With r2SCAN meta-GGA, we obtain for Al2 Mg2 Zn3 [C2/m, no. 12] a formation energy of 0.01 eV per atom. With r2SCAN meta-GGA, we obtain for Am1 C2 F1 O6 Ra1 [R-3m, no. 166] a mean Bader basin volume (Ra) of 26.7 Å³, a mean Bader basin volume (Am) of 16.6 Å³, a mean Bader basin volume (C) of 3.1 Å³, a mean Bader basin volume (O) of 13.3 Å³ and a mean Bader basin volume (F) of 15.3 Å³. Calculations on Fe1 O12 Ru2 Sr6 [C2/m, no. 12] with r2SCAN+U yield a field gradient Vzz (Fe) of -4.00 ×10²¹ V/m², a field gradient's asymmetry (Fe) of 0.07, a field gradient Vzz (Ru) of 3.29 ×10²¹ V/m², a field gradient's asymmetry (Ru) of 0.21, a quadrupole coupling size (Ru) of 36.6 MHz and a highest NQR line (Ru) of 10.9 MHz. With r2SCAN meta-GGA, we obtain for Ag3 Al1 Sr1 [Cmcm, no. 63] a mean Bader basin volume (Sr) of 19.5 Å³, a mean Bader basin volume (Ag) of 25.1 Å³ and a mean Bader basin volume (Al) of 13.7 Å³. With r2SCAN meta-GGA, we obtain for Au1 Ga1 Sn2 [R3m, no. 160] a permittivity at 633 nm (ε1) of -22 and a permittivity at 633 nm (ε2) of 20. With r2SCAN meta-GGA, we obtain for Al5 Ca1 Pd1 [P4/mmm, no. 123] a states at the Fermi level of 0.26 per eV per atom. Calculations on Au1 Fe3 Pd4 [Pmma, no. 51] with r2SCAN meta-GGA yield a formation energy of -0.09 eV per atom. Calculations on In2 Pt9 V1 [P4/mmm, no. 123] with r2SCAN meta-GGA yield a quadrupole coupling size (In) of 24.9 MHz and a highest NQR line (In) of 4.14 MHz. With r2SCAN meta-GGA, we obtain for PdSi2 [Cmce] a field gradient Vzz (Pd) of -1.40 ×10²¹ V/m², a field gradient's asymmetry (Pd) of 0.54, a quadrupole coupling size (Pd) of 22.4 MHz and a highest NQR line (Pd) of 6.39 MHz. Calculations on Yb(IO3)3·2H2O [P-1] with r2SCAN+rVV10 yield a hole mass (at 11° from a) of 5.8 m_e, a hole mass (at 9° from b) of 15 m_e and a hole mass (at 2° from the normal to the ab plane) of 36 m_e. Calculations on Ga2 Pt1 Sr2 [C2/m, no. 12] with r2SCAN meta-GGA yield an interband ε2 (0.5 eV) of 71, an interband ε2 (0.75 eV) of 45, an interband ε2 (1 eV) of 29, an interband ε2 (1.25 eV) of 21, an interband ε2 (1.5 eV) of 15 and an interband ε2 (2 eV) of 13. With r2SCAN+rVV10, we obtain for Ac1 As2 K1 Li2 [P-3m1, no. 164] a computed least direct gap of 1.71 eV and a computed band gap with spin-orbit coupling of 1.25 eV.